DFT results

HSE06 gives a Se-on-S substitution (Se_S) (6-fold site) in Ta3S4 (space group P63/m) (1 in 16) (remark: doubtful: it includes the strain energy of another functional's geometry) a ΔE_sub of 0.75 eV.